| Crystal | Case | Functional | Remark | Ga 2p3/2 XPS peak position on a binding-energy scale zeroed at the adsorbate-free surface's vacuum level and calibrated with one measured line [eV] |
|---|---|---|---|---|
| amorphous InGaZnO4 surface at a coverage of 6.9 OH per nm² | surface Ga atom (bonded to 3 O, and to F of the adsorbate; 1.4 Å below the adsorbate-free surface's top heavy atom) beside intact adsorbed BF3, θ = 0.86 nm⁻² | HSE06 ΔSCF on r2SCAN+rVV10 geometries | its lab check passed, but had no case like this; one small patch, and a learned potential made the glass; the surface is metastable, as it has a lower form; partly dissociated, with a bond stretched by over 18%; its calibration, in a metal, may not carry over; a bond of the surface opens | 1122.93 |